pair of neutral Cd and In atoms in vacuum, lowest state found, referenced to the free atoms by scalar-relativistic MP2 (remark: not checked against measurements; less sure, as one determinant describes the pair poorly) => interaction energy (1.1 Å apart) 179.6 eV
an isolated pair of neutral Ru and Pd atoms, lowest electronic state found, relative to the separate atoms by scalar-relativistic CCSD(T) (remark: not checked against measurements) => interaction energy (1.6 Å apart) 9.697 eV
pair of neutral Sb and Cs atoms in vacuum, lowest state found, referenced to the free atoms by scalar-relativistic MP2 (remark: not checked against measurements) => interaction energy (1 Å apart) 331.9 eV, interaction energy (1.1 Å apart) 220.5 eV, interaction energy (1.2 Å apart) 150.5 eV, interaction energy (1.3 Å apart) 104.8 eV, interaction energy (1.4 Å apart) 73.76 eV, interaction energy (1.5 Å apart) 52.04 eV
pair of neutral Hf and Bi atoms in vacuum, lowest state found, referenced to the free atoms by scalar-relativistic Hartree-Fock (remark: not checked against measurements; lacks spin-orbit coupling, which matters here) => interaction energy (2 Å apart) 6.963 eV, interaction energy (2.2 Å apart) 2.717 eV, interaction energy (2.4 Å apart) 1.002 eV
an isolated pair of neutral Si and Mn atoms, lowest electronic state found, relative to the separate atoms by scalar-relativistic LDA (remark: not checked against measurements) => interaction energy (1 Å apart) 56.68 eV, interaction energy (1.1 Å apart) 34.24 eV, interaction energy (1.2 Å apart) 21.03 eV, interaction energy (1.3 Å apart) 12.42 eV, interaction energy (1.4 Å apart) 6.821 eV, interaction energy (1.5 Å apart) 3.060 eV
pair of neutral Cd and Tl atoms in vacuum, lowest state found, referenced to the free atoms by scalar-relativistic r2SCAN (remark: not checked against measurements; lacks spin-orbit coupling, which matters here) => interaction energy (2 Å apart) 4.694 eV, interaction energy (2.2 Å apart) 1.734 eV, interaction energy (2.4 Å apart) 0.428 eV, interaction energy (2.6 Å apart) -0.123 eV, interaction energy (2.8 Å apart) -0.323 eV
pair of neutral Be and I atoms in vacuum, lowest state found, referenced to the free atoms by scalar-relativistic ωB97M-V (remark: not checked against measurements) => interaction energy (1 Å apart) 51.26 eV, interaction energy (1.1 Å apart) 34.87 eV, interaction energy (1.2 Å apart) 23.27 eV, interaction energy (1.3 Å apart) 14.95 eV, interaction energy (1.4 Å apart) 9.032 eV, interaction energy (1.5 Å apart) 4.895 eV
pair of neutral Ti and Fe atoms in vacuum, lowest state found, referenced to the free atoms by scalar-relativistic Hartree-Fock (remark: not checked against measurements) => interaction energy (1.1 Å apart) 36.80 eV, interaction energy (1.2 Å apart) 24.17 eV, interaction energy (1.3 Å apart) 16.90 eV, interaction energy (1.4 Å apart) 12.37 eV, interaction energy (1.5 Å apart) 9.489 eV